Calculated properties

Calculations on the band of the scissor of SiH2 bonded to C and Cl (one mode per cell) at the reacting site after the step SiH2Cl2(g) → SiH2Cl* + Cl* (at the two atoms of one dimer (bare Si and bare C)) on otherwise H-covered Si(001)-2×1 (2.4 nm² cell) with rev-vdW-DF2 (remark: not checked against measurements; the product may have lower forms) yield an infrared intensity (per cell, field normal to the surface) of 1.8 km/mol. Calculations on the band of the antisymmetric C-H stretch of CH3 bonded to O (4 modes per cell) at the reacting site after the step O-H* + SiPh(OMe)3 → O-SiPh(OMe)2* + MeOH on hydroxylated α-cristobalite SiO2(101) (single silanols, 4.9 OH/nm²) (simulation cell of 1.6 nm²) with PBEsol (remark: not checked against measurements; the product may have lower forms; rough, from few k-points) yield an infrared intensity (per cell, summed over both in-plane directions) of 49 km/mol.